First-principles data

compound & system & method & remark & stable charge state across the GaAs band gap [e] \\
\hline
O monovacancy near the interface of Al$_2$O$_3$-capped, Ga-terminated GaAs(001) & 5.9 Å into the amorphous Al2O3 from interface 2, the lower cation-terminated (001) face of GaAs against Al2O3, at a site bonded to 3 Al & HSE06 & one site in one model; shallow levels aren't counted; includes a wider rearrangement of the stack; a lower structure may be missing & 2 \\